Simulation summary

DFT-HSE06 gives ZnGa₂ZrN₄ [I-4, No. 82] a ΔEf of -0.7 eV/atom.